{"compound": "K2CaHgCl6 (potassium calcium mercury chloride)", "space_group": "R3", "method": "r2SCAN+rVV10", "electron density of states mass [m_e]": 0.75, "effective density of conduction states at 300 K [per cm³]": 1.6e+19, "distance to the next conduction band [eV]": 2.77, "hole mass [m_e]": 2.3, "hole density of states mass [m_e]": 5.4, "effective density of valence states at 300 K [per cm³]": 3.2e+20}
{"compound": "CaAgF3 (calcium silver fluoride)", "space_group": "Cmmm", "method": "r²SCAN", "electron density of states mass [m_e]": 0.67, "effective density of conduction states at 300 K [per cm³]": 1.4e+19, "distance to the next conduction band [eV]": 1.97, "hole mass [m_e]": 7.7, "hole density of states mass [m_e]": 7.1, "effective density of valence states at 300 K [per cm³]": 4.8e+20}
{"compound": "Bi2CmO4Cl", "space_group": "P4/mmm", "method": "r²SCAN", "electron density of states mass [m_e]": 0.31, "effective density of conduction states at 300 K [per cm³]": 4.3e+18, "distance to the next conduction band of its spin [eV]": 2.25, "hole mass [m_e]": 2.1, "hole density of states mass [m_e]": 3.3, "effective density of valence states at 300 K [per cm³]": 1.5e+20}
{"compound": "BeCoI4", "space_group": "I-4", "method": "r2SCAN+U+rVV10", "electron density of states mass [m_e]": 8.4, "effective density of conduction states at 300 K [per cm³]": 6.1e+20, "distance to the next conduction band of its spin [eV]": 0.02, "hole mass [m_e]": 2.6, "hole density of states mass [m_e]": 4.1, "effective density of valence states at 300 K [per cm³]": 2.1e+20}
{"compound": "CdCoPuO6 (cadmium cobalt plutonium oxide)", "space_group": "P-31c", "method": "r2SCAN+U", "electron density of states mass [m_e]": 15, "effective density of conduction states at 300 K [per cm³]": 1.4e+21, "distance to the next conduction band of its spin [eV]": 0.02, "hole mass [m_e]": 2.7, "hole density of states mass [m_e]": 4.5, "effective density of valence states at 300 K [per cm³]": 2.4e+20}
{"compound": "Fr2KLaF6 (francium potassium lanthanum fluoride)", "space_group": "Fm-3m", "method": "r²SCAN", "electron density of states mass [m_e]": 0.43, "effective density of conduction states at 300 K [per cm³]": 7.2e+18, "distance to the next conduction band [eV]": 1.00, "hole mass [m_e]": 4.1, "hole density of states mass [m_e]": 24, "effective density of valence states at 300 K [per cm³]": 2.9e+21}
{"compound": "TlPa(BO3)2", "space_group": "C2/c", "method": "r²SCAN", "electron density of states mass [m_e]": 27, "effective density of conduction states at 300 K [per cm³]": 3.6e+21, "distance to the next conduction band [eV]": 0.00, "hole mass [m_e]": 4.9, "hole density of states mass [m_e]": 8.4, "effective density of valence states at 300 K [per cm³]": 6.1e+20}
{"compound": "Sr6CdZr(BO3)6", "space_group": "R-3", "method": "r²SCAN", "electron density of states mass [m_e]": 1.2, "effective density of conduction states at 300 K [per cm³]": 3.4e+19, "distance to the next conduction band [eV]": 0.11, "hole mass [m_e]": 6.8, "hole density of states mass [m_e]": 9.5, "effective density of valence states at 300 K [per cm³]": 7.3e+20}
{"compound": "KTlPaBr6", "space_group": "P-31c", "method": "r2SCAN+rVV10", "electron density of states mass [m_e]": 13, "effective density of conduction states at 300 K [per cm³]": 1.2e+21, "distance to the next conduction band of its spin [eV]": 0.00, "distance to the conduction bottom of the other spin [eV]": 0.42, "hole density of states mass [m_e]": 21, "effective density of valence states at 300 K [per cm³]": 2.4e+21}
{"compound": "CrTi(PO4)2", "space_group": "P1", "method": "r2SCAN+U", "electron density of states mass [m_e]": 14, "effective density of conduction states at 300 K [per cm³]": 1.3e+21, "distance to the next conduction band of its spin [eV]": 0.10, "hole density of states mass [m_e]": 16, "effective density of valence states at 300 K [per cm³]": 1.6e+21, "distance to the next valence band of its spin [eV]": 0.13}
{"compound": "Rb2AsHCl6", "space_group": "Cm", "method": "r2SCAN+rVV10", "electron density of states mass [m_e]": 1.9, "effective density of conduction states at 300 K [per cm³]": 6.8e+19, "distance to the next conduction band [eV]": 0.54, "hole mass [m_e]": 2.3, "hole density of states mass [m_e]": 3.6, "effective density of valence states at 300 K [per cm³]": 1.7e+20}
{"compound": "CsCoMo2O8", "space_group": "C2/m", "method": "r2SCAN+U", "electron density of states mass [m_e]": 6.6, "effective density of conduction states at 300 K [per cm³]": 4.2e+20, "distance to the next conduction band [eV]": 0.31, "hole mass [m_e]": 4.3, "hole density of states mass [m_e]": 13, "effective density of valence states at 300 K [per cm³]": 1.2e+21}